We ran r2SCAN+rVV10 on tetragonal BaAg₂SbAs (P4/nmm, #129) and found that its permittivity at 633 nm (ε1) is 4.3 and its permittivity at 633 nm (ε2) is 4.7.